The reaction C12H28NSi* + H2 → SiMe2(nOct)(NMe2) + H* at a full inhibitor layer of (dimethylamino)dimethyl(octyl)silane (bound by SiMe2(nOct)(NMe2) → SiC12H28N* + ½ H2; 1.1 per nm²) on bare TiN(100) (1.78 nm² cell) was studied in RPBE//r2SCAN+rVV10 (remark: r2SCAN+rVV10 missed its lab check on layers' densities and losses; crowded by its periodic images; the reference surface relaxed to a lower form), where its ΔE‡ (from the adsorbed state) equals 0.90 eV and its transition-state energy relative to the separated reactants equals 1.18 eV.

The reaction Ru(tmm)(CO)3 → Ru(tmm)(CO)2* + CO* (Ru(tmm)(CO)3 = tricarbonyl(trimethylenemethane)ruthenium) at a full inhibitor layer of FC6H4NH2 (bound by FC6H4NH2 → C6H5NF* + ½ H2; 2.5 per nm²), less one molecule per cell, on bare Ru(0001) (1.57 nm² cell, gas at 10 Pa) was studied in transition-state theory on r2SCAN+rVV10 (remark: not checked against measurements; from a constrained structure, not a true saddle; the top may be a constrained point on the way into the layer; with estimated vibrations), where its Arrhenius activation energy E_a with the adsorbed state as initial state, T = 250 °C equals 0.33 eV, its log10 of the prefactor of the reaction from the adsorbed state in s⁻¹ at 250 °C equals 13.5, its log k (base 10, k in s⁻¹) for the surface reaction from the adsorbed state at 250 °C equals 10.3, its log10(k_rev/s⁻¹) at 250 °C equals -17.9 and its base-10 logarithm of the reactive sticking coefficient, 250 °C equals -2.2.

Within r2SCAN+rVV10, the reaction O-H* + HfCl4 → O-HfCl3* + HCl at a full inhibitor layer of pinacolborane (bound by HBpin + H* → BC6H12O2* + H2; 3.3 per nm²), less one molecule per cell, on amorphous HfO2 surface with an OH density of 6.7 nm⁻² (1.19 nm² cell) (remark: one patch of a glass that a learned potential made) is found to have a r‡(H–Cl) for the reacting atoms of 1.31 Å, a r‡(Hf–O) for the reacting atoms of 1.95 Å, a r‡(O–H) for the reacting atoms of 1.91 Å and a r‡(Hf–Cl) for the reacting atoms of 2.89 Å.

Within optB88-vdW//r2SCAN+rVV10, the reaction MoO2(acac)2 → C10H13MoO6* + H* (by C-H scission; MoO2(acac)2 = bis(acetylacetonato)dioxomolybdenum) at a full inhibitor layer of butanethiol (bound by BuSH → C4H9S* + ½ H2; 6.1 per nm²), less one molecule per cell, on clean W(110) surface (1.48 nm² cell) (remark: not checked against measurements; the reference layer relaxed to a lower form) is found to have a ΔE, separated reactants → adsorbed products of -0.07 eV.